Computed values

Compound	System	Method	Remark	Result
amorphous GaZnO_x (Ga/Zn = 2/1)	Ga atom (with a share of the trapped electrons; neighbours O at 1.83, 1.86 and 1.91 Å; nearest metal Ga at 2.63 Å; 1.59 Å from the defect) at an O vacancy (charge 0; the missing O was bonded to 3 Ga; nearest metals Ga at 1.4 Å, Ga at 1.6 Å, Ga at 2.0 Å, Zn at 3.4 Å and Ga at 3.5 Å)	HSE06 ΔSCF on r2SCAN geometries	not checked against measurements; a learned potential made the glass	ΔBE(Ga 2p) relative to the Ga mean in the defect-free film -0.57 eV
a-In–Ga–Zn–O with cation ratio In:Ga:Zn = 1:4:1	Ga atom (with a share of the trapped electrons; neighbours O at 1.85, 1.87 and 1.96 Å; nearest metal Ga at 2.42 Å; 1.59 Å from the defect) at an O vacancy holding one H (charge -1; as H on metal; the missing O was bonded to 3 Ga; nearest metals Ga at 1.6 Å, Ga at 1.7 Å, Ga at 2.1 Å, Ga at 3.4 Å and Ga at 3.5 Å)	LAK ΔSCF on r2SCAN geometries	not checked against measurements; a learned potential made the glass; metals trap two of the electrons, and in HSE06 such forms are almost never as stable as charge +1; without the cell's charged background, about 0.2 eV higher per unit of positive charge	ΔBE(Ga 2p) relative to the Ga mean in the defect-free film -0.79 eV
amorphous GaZnO_x (Ga/Zn = 5/1)	Ga atom (with a share of the trapped electrons; neighbours O at 1.89, 1.95, 2.01 and 2.06 Å; nearest metal Ga at 2.48 Å; 1.63 Å from the defect) at an O vacancy with one H 2.9 Å away (charge -1; as H on metal; the missing O was bonded to 3 Ga; the metals nearest to the vacant site are Ga at 1.6 Å, Ga at 1.6 Å, Ga at 2.1 Å, Ga at 3.4 Å and Ga at 3.4 Å)	HSE06 ΔSCF on r2SCAN geometries	not checked against measurements; a learned potential made the glass; metals trap two of the electrons; without the cell's charged background, about 0.2 eV higher per unit of positive charge	ΔBE(Ga 2p) relative to the Ga mean in the defect-free film -0.77 eV
amorphous InGaO_x (In/Ga = 1/5)	Ga atom (with a share of the trapped electrons; neighbours O at 1.87 and 1.92 Å; H at 1.69 Å; nearest metal Ga at 2.47 Å; 1.69 Å from the defect) at an O vacancy with one H 2.8 Å away (charge -1; as H on metal; the missing O was bonded to 3 Ga; the metals nearest to the vacant site are Ga at 1.5 Å, Ga at 1.7 Å, Ga at 2.2 Å, Ga at 3.2 Å and Ga at 3.3 Å)	HSE06 ΔSCF on r2SCAN geometries	not checked against measurements; a learned potential made the glass; metals trap two of the electrons, and in HSE06 such forms are almost never as stable as charge +1; without the cell's charged background, about 0.2 eV higher per unit of positive charge	ΔBE(Ga 2p) relative to the Ga mean in the defect-free film -0.48 eV
fully strained Al0.25Ga0.75N on (0001) GaN	Ga atom (bonded to 3 N at 1.96 to 2.01 Å; 1.9 Å from the defect's centre; 1.6 Å into the Al0.25Ga0.75N from the interface at the Ga face (0001) of GaN) at an N vacancy (charge 0; spin moment 1 μB; 1.0 Å into the Al0.25Ga0.75N from the interface at the Ga face (0001) of GaN) in a stack	PBEsol ΔSCF on HSE06 geometries	atoms' shifts narrowly missed their lab check; one small model of the interface; the alloy is an ordered stand-in; the mean of any spin-split line	Ga 2p core-level shift relative to the same atom in the defect-free structure -0.22 eV
amorphous form of Ga2O3	Ga atom (with a share of the trapped electrons; neighbours O at 1.88, 1.91 and 1.94 Å; nearest metal Ga at 2.50 Å; 1.63 Å from the defect) at an O vacancy (charge 0; the missing O was bonded to 3 Ga; nearest metals Ga at 1.5 Å, Ga at 1.6 Å, Ga at 2.1 Å, Ga at 3.2 Å and Ga at 3.4 Å)	HSE06 ΔSCF on r2SCAN geometries	not checked against measurements; a learned potential made the glass	ΔBE(Ga 2p) relative to the Ga mean in the defect-free film -0.43 eV
amorphous In-Ga-Zn oxide (In:Ga:Zn = 1:2:1)	Ga atom (neighbours O at 1.87, 1.88, 2.12 and 2.16 Å; H at 1.59 Å; nearest metal Zn at 3.00 Å; 1.59 Å from the defect) at an O vacancy holding one H (charge +1; as H on metal; the missing O was bonded to 1 In and 2 Ga; nearest metals Ga at 1.8 Å, In at 2.3 Å, Zn at 2.8 Å, Zn at 2.8 Å and Zn at 3.1 Å)	r2SCAN ΔSCF	not checked against measurements; a learned potential made the glass; without the cell's charged background, about 0.2 eV higher per unit of positive charge	ΔBE(Ga 2p) relative to the Ga mean in the defect-free film -0.03 eV
Al2SiO5/GaN(0001)	Ga atom (bonded to 4 N at 1.92 to 1.95 Å; 1.9 Å from the defect's centre; 1.7 Å into the GaN from the interface at the N face (000-1) of GaN) at an N dangling bond (backed by three Ga) (charge 0; spin moment 1 μB; 1.2 Å into the GaN from the interface at the N face (000-1) of GaN) in a stack	HSE06 ΔSCF	atoms' shifts narrowly missed their lab check; one small model of the interface; the mean of any spin-split line	Ga 2p core-level shift relative to the mean binding energy inside defect-free GaN 0.15 eV
Al2O3 on GaN(0001)	Ga atom (bonded to 1 H at 1.66 Å and 3 N at 1.92 to 1.94 Å; bonded to the added H; 0.9 Å into the GaN from the interface at the Ga face (0001) of GaN) at an O vacancy with added 2 H (charge +2; 0.9 Å into the amorphous Al2O3 from the interface at the Ga face (0001) of GaN) in a stack	HSE06 ΔSCF	atoms' shifts narrowly missed their lab check; one small model of the interface; the glass has partly ordered	Ga 2p core-level shift relative to the mean binding energy inside defect-free GaN 0.83 eV
a-In–Ga–Zn–O with cation ratio In:Ga:Zn = 2:3:1	Ga atom (with a share of the trapped electrons; neighbours O at 1.88, 1.90 and 2.02 Å; nearest metal Ga at 2.44 Å; 1.7 Å from the defect) at an O vacancy (charge 0; the missing O was bonded to 2 Ga and 1 Zn; nearest metals Ga at 1.6 Å, Ga at 1.7 Å, Zn at 2.7 Å, Ga at 3.4 Å and Zn at 3.5 Å)	LAK ΔSCF on r2SCAN geometries	not checked against measurements; a learned potential made the glass	ΔBE(Ga 2p) relative to the Ga mean in the defect-free film 0.06 eV